Simulation summary

r2SCAN meta-GGA predicts that the Ga2Ge2O8Sr(102) surface [P21/c] has an E_vac − E_VBM of 6.85 eV.
r2SCAN+rVV10 predicts that the (111) surface of PbCu2O2 [C2/c] has an E_vac − E_VBM of 4.46 eV.